{"compound": "B1 PbSe", "system": "Se-site Cl (ClSe)", "method": "DD-RSH-CAM", "remark": "a further charge may be stable; this method missed its lab check", "highest stable charge [e]": 1, "lowest stable charge [e]": 0.00}
{"compound": "HfC", "space_group": "Fm-3m", "system": "Ca migration by the vacancy mechanism, on Hf's site, paired with a vacancy of Hf", "method": "optB86b-vdW on r2SCAN geometries", "remark": "the same calculation in r2SCAN missed its lab check; an upper bound; a lower path may be missing", "activation energy of diffusion at a fixed vacancy concentration [eV]": 3.53}
{"compound": "2H-AlN", "system": "O-H pair (O_N–H_i), overall spin moment 1 μB when the defect charge is +1, 0 μB when it is 0", "method": "DD-r2SCAN + one-dimensional multiphonon theory with HSE06 coupling", "remark": "one charge is never the lowest (negative U); other routes probably dominate; such values missed their lab check badly, and real capture can be far faster", "direct multiphonon capture cross-section at 300 K (electron capture at charge +1) [cm²]": 2.2e-23}
{"compound": "reaction Cu(hfac)(cod)* + H* → Cu(cod)* + Hhfac* on Al/Cu-terminated θ-CuAl2(101)", "system": "Hhfac: hexafluoroacetylacetone (enol), cod: 1,5-cyclooctadiene, hfac: hexafluoroacetylacetonate", "method": "rev-vdW-DF2", "remark": "the saddle is only one stage's, and another may be higher; a lower path, on which other bonds change too, may exist; a much lower path may exist; DFT didn't follow the whole path", "Cu-C distance in the transition state (breaking bond) [Å]": 2.12, "O-H distance in the transition state (forming bond) [Å]": 1.34, "magnitude of the transition state's imaginary frequency (rigid slab) [cm-1]": 1432, "net Bader charge on the adsorbate in the transition state [e]": -2.93, "zero-point correction to the forward barrier [eV]": -0.14}
{"compound": "a-In–Ga–Zn–O with cation ratio In:Ga:Zn = 1:1:4", "system": "O atom (bonded to 1 In, 2 Ga and 1 Zn; 2.53 Å from the defect) at interstitial H (charge -1; as H on metal; nearest metals Zn at 1.8 Å, Ga at 1.8 Å, Zn at 2.2 Å, Zn at 2.5 Å and Zn at 2.7 Å)", "method": "r2SCAN", "remark": "such values missed their lab check; a learned potential made the glass; usually not the lowest form at this charge", "quadrupole coupling C_Q of ¹⁷O [MHz]": -2.92, "field-gradient asymmetry η": 0.38}
{"compound": "ordered Hf0.5Zr0.5O2", "space_group": "Pc, #7", "system": "Al-Y pair (AlZr–YHf), polar orthorhombic polymorph, (001) planes occupied alternately by hafnium and zirconium, defect with net charge -1, electron spin 1/2 and symmetry close to C1", "method": "PBEsol on HSE06 geometries", "remark": "this charge is never the stable one", "net spin on all the Al atoms [electrons]": -0.01, "net spin on all the Hf atoms [electrons]": -0.01, "net spin on all the O atoms [electrons]": 1.02, "net spin on all the Y atoms [electrons]": 0.00, "net spin on all the Zr atoms [electrons]": -0.01}
{"compound": "C interstitial near the nitrided SiO2/4H-SiC interface on the polar (0001) and (000-1) faces", "system": "5.9 Å into the 4H-SiC from interface 1, the Si face, (0001), of 4H-SiC against nitrided SiO2, bonded to 1 C + 2 Si at charge +2, bonded to 1 C + 3 Si at charge -2", "method": "r2SCAN", "remark": "one site in one model; its rebonding leaves an atom further out short of a bond; the same calculation in HSE06 missed its lab check", "effective correlation energy U (charge 0) [eV]": 0.89, "effective correlation energy U (charge -1) [eV]": 0.04}
{"compound": "an N vacancy with added H near the interface of SiO2 on the polar faces of Al0.25Ga0.75N", "system": "1.3 Å into the Al0.25Ga0.75N from interface 1, the metal face, (0001), of Al0.25Ga0.75N against SiO2", "method": "HSE06", "remark": "one site in one model; shallow levels aren't counted; the passivant doesn't stay bonded at the defect; includes a wider rearrangement of the stack; the defect moves or rebonds away from this site; its depth differs with its charge", "stable charge with the Fermi level at the VBM of Al0.25Ga0.75N [e]": 4, "stable charge with the Fermi level at the CBM of Al0.25Ga0.75N [e]": -1}
{"compound": "SiH2Cl2(a) → SiH2Cl(a) + Cl(a) on Si-terminated TaSi2(10-12) predosed to a coverage of 17.7 Ta atoms/nm²", "system": "lateral cell area: 1.53 nm²", "method": "harmonic transition-state theory on rev-vdW-DF2", "remark": "this method missed its lab check on clean surfaces' barriers; the layer has a lower arrangement that the search missed; the surface itself rearranges; further bonds break past the saddle", "log10 of the reaction probability per collision from the gas (300 °C)": 0.0}
{"compound": "clean wurtzite ZnO(10-10)", "system": "ordered monolayer of the carboxylic acid C7HF5O2 (R-COOH → RCOO* + H*, R = pentafluorophenyl, H* on a surface anion)", "method": "optB88-vdW on rev-vdW-DF2 geometries", "remark": "this kind of calculation missed its lab check", "packing density with the lowest energy per molecule (out of 2.39, 2.98 and 3.98) [molecules/nm²]": 2.98}
{"compound": "BAs (F-43m) with Si on 1.56% of the As sites (5.7×10²⁰ cm⁻³)", "system": "periodic array of neutral dopants, at the undoped r2SCAN lattice, no spin-orbit coupling", "method": "HSE06 on r2SCAN geometries", "remark": "this method missed its lab check", "optical effective mass of the holes [m_e]": 0.338, "unscreened plasma energy [eV]": 1.53}
{"compound": "gas-phase abstraction Si(CH3)3(N(CH3)2) + NH2 → Si(CH2)(CH3)2(N(CH3)2) + NH3", "method": "CCSD(T)//ωB97X-D3(BJ)", "reaction enthalpy at 298 K [kJ/mol]": -25.5}
{"compound": "Si2N2O", "space_group": "Cmc21", "system": "Bi on Si's site, net spin 0 μB at charge -1 and 1 μB at charge -2", "method": "r2SCAN + one-dimensional multiphonon theory with HSE06 coupling", "remark": "it has rearranged away from the named sites; one charge is never the lowest (negative U); such values missed their lab check badly, and real capture can be far faster", "direct multiphonon capture cross-section at 300 K (electron capture at charge -1) [cm²]": 1.5e-22}
{"compound": "thermal ALD of ZrAl3 on Al-terminated D023-ZrAl3(110) from ZrCl4, then Al(C2H5)3", "system": "doses: 10 Pa for 2 s then 100 Pa for 10 s, with 5 s purges", "method": "a mean-field microkinetic model on RPBE//rev-vdW-DF2 (worse than guessing on published processes)", "remark": "this model missed its lab check; no growth of ZrAl3; that may be false, as this functional puts deposition too far uphill", "net Al growth per cycle (100 °C) [atoms/nm²]": 0.00, "net Zr growth per cycle (100 °C) [atoms/nm²]": 0.00}
{"compound": "amorphous SiO2 terminated with 2.1 OSiMe3 and 2.1 OH per nm²", "system": "N atom (in C5H9N2, which has no bond to the surface; bonded to 3 C; one of 2 alike) of reacted 1,3-dimethylimidazol-2-ylidene (turned into C5H9N2 (with H from the slab, with no bond to the surface)), surface coverage 0.69 nm⁻²", "method": "r2SCAN on r2SCAN+rVV10 geometries", "remark": "one small patch, and a learned potential made the glass; the surface is metastable, as it has a lower form; other products may be lower", "Bader charge of N (ground state) [e]": -1.35, "Bader charge of N (with the core hole, counting its charge) [e]": -1.21, "adsorbate's gain of Bader electrons with the core hole (which overstates the charge transfer)": 0.11, "range of the initial-state N 1s shifts over the like atoms (highest less lowest) [eV]": 0.08}
{"compound": "a-HfO2 (6.7 OH/nm²)", "system": "Hf atom (in C7H12HfNO; bonded to N, O and 5 C, and to 2 O of the surface) of the adsorbed product of the step O-Hf(C5H5)(NMe2)2* + H2O → O-Hf(C5H5)(NMe2)(OH)* + HNMe2 (earlier: HfCp(NMe2)3 binds at O-H and loses NMe2 as HNMe2), surface coverage 0.84 nm⁻²", "method": "r2SCAN ΔSCF on r2SCAN+rVV10 geometries", "remark": "its lab check passed, but had no case like this; one small patch, and a learned potential made the glass; its calibration, in a metal, may not carry over; the product may have lower forms; less sure for a transition metal in a compound", "core-level Hf 4f7/2 binding energy (from the vacuum level of the adsorbate-free surface, calibrated to one measured line) [eV]": 20.40}
{"compound": "encounter complex for gas-phase conversion of WH2Br3 and BH3 into WH3Br2 and BH2Br by ligand exchange", "system": "spin doublet", "method": "ωB97X-D3(BJ)", "W-Br distance (bond that the reaction breaks) [Å]": 2.43, "W-Br Mayer bond order (bond that the reaction breaks)": 1.14, "B-H distance (bond that the reaction breaks) [Å]": 1.28, "B-H Mayer bond order (bond that the reaction breaks)": 0.62, "W-H distance (bond that the reaction forms) [Å]": 1.92, "W-H Mayer bond order (bond that the reaction forms)": 0.32}
{"compound": "amorphous Ga-Zn oxide (Ga:Zn = 5:1)", "system": "Zn atom (bonded to 4 O; 3.23 Å from the defect) at interstitial H (charge -1; as H on metal; nearest metals Ga at 1.6 Å, Zn at 2.0 Å, Ga at 3.1 Å, Zn at 3.1 Å and Zn at 3.2 Å)", "method": "r2SCAN", "remark": "such values missed their lab check; a learned potential made the glass; usually not the lowest form at this charge; includes a lasting rearrangement of the glass", "quadrupole coupling C_Q of ⁶⁷Zn [MHz]": -14.3, "field-gradient asymmetry η": 0.88}
{"compound": "a-In–Ga–Zn–O with cation ratio In:Ga:Zn = 2:3:1", "system": "O atom (bonded to 2 In and 2 Zn; 2.85 Å from the defect) at an O vacancy with one H 6.0 Å away (charge -1; as H on metal; the missing O was bonded to 1 In and 2 Ga; the metals nearest to the vacant site are In at 2.0 Å, Zn at 2.3 Å, Ga at 2.5 Å, Ga at 3.0 Å and In at 3.1 Å)", "method": "r2SCAN", "remark": "not checked against measurements; a learned potential made the glass; it may ionize in a larger cell; metals trap two of the electrons, and in HSE06 such forms are almost never as stable as charge +1; without the cell's charged background, about 0.2 eV higher per unit of positive charge; with the core hole its sign may differ", "initial-state O 1s binding-energy shift (relative to its element's mean in the defect-free film) [eV]": -0.31, "initial-state O 1s binding-energy shift (relative to the same atom without the defect) [eV]": 0.10}
{"compound": "a-In–Ga–Zn–O with cation ratio In:Ga:Zn = 3:1:1", "system": "O atom (bonded to 3 In and 1 Zn at 2.11 to 2.18 Å), non-defective cell, melt-quench realization 8", "method": "r2SCAN", "remark": "such values missed their lab check; a learned potential made the glass", "quadrupole coupling C_Q of ¹⁷O [MHz]": 1.47, "field-gradient asymmetry η": 0.62}
{"compound": "[Au(NH2OH)2]+ in aqueous media", "system": "linear, singlet, ligand bound by 2 amine N, protonated at O on N ×2; ligand, in any protonation state: hydroxylamine", "method": "ωB97M-V/SMD//B3LYP-D4 with no outer waters", "intrinsic atomic orbital charge on Au [e]": 0.51, "mean intrinsic atomic orbital charge per NH2OH ligand [e]": 0.25, "intrinsic atomic orbital charge on the most positive H [e]": 0.431}
{"compound": "interstitial F near the a-HfO2/a-In3GaZn2O8 interface", "system": "site in a-HfO2 at 0.6 Å from interface no. 2, coordinated by 1 Hf in the +1 state and by 2 Hf in the -1 state", "method": "HSE06", "remark": "one site in one model; a metastable level; includes a wider rearrangement of the stack; not converged with the cell's size; this method missed its lab check; includes rebonding", "vertical level above valence band of amorphous In3GaZn2O8 (charge 0 to -1) [eV]": 2.60, "relaxation energy after the vertical transition (charge 0 to -1) [eV]": 1.55, "mass-weighted displacement ΔQ between the charge states (0/-1) [amu^½ Å]": 4.7}
{"compound": "orthorhombic Hf0.5Zr0.5O2 slab between the (111) surfaces of two TiN electrodes", "system": "O atom (bonded to 3 Ti at 2.06 to 2.54 Å and 2 Hf at 2.17 to 2.27 Å; 2.6 Å from the defect's centre; 1.5 Å outside the electrode's outer plane that the polarization points away from) at interstitial H (1.8 Å into the orthorhombic Hf0.5Zr0.5O2 from the electrode's outer plane that the polarization points away from) in a stack", "method": "PBEsol ΔSCF on r2SCAN geometries", "remark": "atoms' shifts narrowly missed their lab check; one small model of the interface; the stack's own moments are left out; the oxide's binding energies are probably too high", "core-level O 1s binding energy (from the Fermi level, calibrated to one measured line) [eV]": 531.28}
{"compound": "cubic Ir", "space_group": "Fm-3m, #225", "system": "decohesion at a (111) layer of germanium atoms substituting for iridium, 3.91 Ge atoms/nm² (1 per 4 primitive surface cells), charge-neutral supercell, cleaved between atomic layers 2.22 Å apart", "method": "r2SCAN", "rigid separation energy (at a rigid opening of 0.25 Å) [J/m²]": 0.492, "rigid separation energy (at a rigid opening of 0.45 Å) [J/m²]": 1.201, "rigid separation energy (at a rigid opening of 0.65 Å) [J/m²]": 1.909, "rigid separation energy (at a rigid opening of 0.9 Å) [J/m²]": 2.653, "rigid separation energy (at a rigid opening of 1.4 Å) [J/m²]": 3.618, "rigid separation energy (at a rigid opening of 2.2 Å) [J/m²]": 4.244}
{"compound": "gaseous BMe3(NHMe2)⁺", "system": "doublet, cation of: (dimethylamine)trimethylboron", "method": "ωB97X-D3(BJ)", "shortest B-C distance (center to ligand) [Å]": 1.572, "longest B-C distance (center to ligand) [Å]": 2.128, "B-N distance [Å]": 1.598, "smallest C-B-C angle [degrees]": 97, "largest C-B-C angle [degrees]": 124, "smallest C-B-N angle [degrees]": 101}
{"compound": "2H-WS2 (P63/mmc) with Si on 2.08% of the S sites (7.7×10²⁰ cm⁻³)", "system": "bulk layered crystal, periodic array of neutral dopants, at the undoped r2SCAN+rVV10 lattice, no spin-orbit coupling", "method": "LAK on r2SCAN+rVV10 geometries", "remark": "not checked against measurements; the valence band edge is ill-defined", "calculated mean energy of the impurity band in the gap (above the valence band edge) [eV]": 0.15, "calculated bottom of the impurity band in the gap (above the valence band edge) [eV]": 0.06, "calculated top of the impurity band in the gap (above the valence band edge) [eV]": 0.35, "filling of the impurity band in the gap [%]": 0.0, "share on Si of the impurity band in the gap [%]": 22, "share on Si's neighbors of the impurity band in the gap [%]": 22}
{"compound": "bond scission of adsorbed BHI2 that gives BHI* and I* on molybdenum (111)", "method": "rev-vdW-DF2", "remark": "this method missed its lab check; the saddle is mainly another motion than the bond's breaking; a reactant or product has no intact minimum; further bonds break past the saddle", "activation barrier from the adsorbed reactant [eV]": 0.03, "energy of the transition state relative to the gas-phase reactant [eV]": -1.21}
{"compound": "initially clean TiN(100) after adsorption of 11.2 I atoms per nm²", "system": "A = 0.71 nm² per surface cell", "method": "r2SCAN+rVV10", "remark": "a rebuilt layer, which a real surface needn't reach", "work function [eV]": 5.67, "change in work function from the unmodified surface [eV]": 2.87}
{"compound": "the gas-phase ligand exchange MoH(O)2Br + SiH4 → MoH2(O)2 + SiH3Br", "method": "PBE0-D3(BJ)//ωB97X-D3(BJ)", "remark": "not checked against measurements", "reaction enthalpy at 298 K [kJ/mol]": 71.7}
{"compound": "β-Si3N4(0001) with 6.0 NH2 and 6.0 NH per nm²", "system": "reaction N-H* + ZnMe2 → N-ZnMe* + CH4 (first ligand exchange), 1.50 nm² cell", "method": "r2SCAN+rVV10", "remark": "charges from the smooth valence density", "Bader charge of the reacting H atom at the transition state [e]": 0.36, "Bader charge of the reacting Zn atom at the transition state [e]": 0.99, "Bader charge of the reacting C atom at the transition state [e]": -0.40}
{"compound": "a-In2O3", "system": "O atom (of a hydroxyl; neighbours In at 2.11 Å (which has 6 O), In at 2.20 Å (6 O), In at 2.33 Å (6 O); H at 0.974 Å; 0.97 Å from the defect) at interstitial H (charge +1; as a hydroxyl; nearest metals In at 2.5 Å, In at 2.6 Å, In at 2.6 Å, In at 3.0 Å and In at 3.4 Å), broadening width 1 eV, energies corrected to reproduce the experimental peak in ZnO", "method": "r2SCAN with half a core hole", "remark": "not checked against measurements; a learned potential made the glass", "peak cross-section of the O K-edge absorption (1st of 2 peaks) [Mb]": 1.60, "peak cross-section of the O K-edge absorption (2nd of 2 peaks) [Mb]": 1.08}
{"compound": "amorphous InZnO_x (In/Zn = 5/1)", "system": "O atom (bonded to 3 In and 1 Zn at 1.97 to 2.30 Å), non-defective cell, melt-quench realization 5", "method": "r2SCAN", "remark": "such values missed their lab check; a learned potential made the glass", "quadrupole coupling C_Q of ¹⁷O [MHz]": -2.02, "field-gradient asymmetry η": 0.59}